Computed values

Within r2SCAN meta-GGA, Mn$_{4}$FeAl$_{5}$ (P4/mmm, No. 123) is found to have a magnetic moment of 1.0 μB/atom.
Ir$_{4}$Co (I4/m, No. 87) was studied in DFT (PBEsol), where its magnetic moment equals 0.3 μB/atom.